Computed values

Calculations on the initial uptake of RuO4 after the inhibitor bis(dimethylamino)dimethylsilane (100 Pa; a full layer wherever it stays) on pristine Ru(0001) against a methylated amorphous SiO$_{2}$ model of SiOCH bearing 2.8 Si-CH$_{3}$ and 1.4 OH groups per nm² (precursor pressure at the surface 10 Pa) with transition-state theory on rev-vdW-DF2//r2SCAN+rVV10 (no better than guessing on published processes) (remark: this method missed its lab check on sticking probabilities; first steps on ideal surfaces, not a film's selectivity; one patch of a glass that a learned potential made; the limits are for a further step that takes 1 s or no time; the slab may have a lower form; this approach missed its lab check on selectivity; uptake on Ru(0001) is rough; uptake on SiOCH may be too low) yield a lower bound on log10 of the ratio of uptake rates, Ru(0001) to SiOCH, at 150 °C of 1.1, a lower bound on log10 of the ratio of uptake rates, Ru(0001) to SiOCH, at 250 °C of 1.5, a lower bound on log10 of the ratio of uptake rates, Ru(0001) to SiOCH, at 350 °C of 1.7, a maximum log10 ratio of uptake rates, Ru(0001) over SiOCH, at 150 °C (upper bound) of 4.3, a maximum log10 ratio of uptake rates, Ru(0001) over SiOCH, at 250 °C (upper bound) of 6.7 and a maximum log10 ratio of uptake rates, Ru(0001) over SiOCH, at 350 °C (upper bound) of 8.3.